CoCuSi4 in R-3m, biaxially strained by +4.5% in the (0001) plane ({111} in cubic notation)
functional: DFT-PBE
density of states within about 0.4 eV of the Fermi level: 0.335 states/eV per atom

TaWTe4 in P-6m2, Sb-on-Te substitution (next to 3 Ta), x_Sb = 25%
functional: revPBE
remark: doubtful: the average over energy may be far from the value at the Fermi level itself, and can even change the other way
density of states within about 0.4 eV of the Fermi level: 0.433 states/eV per atom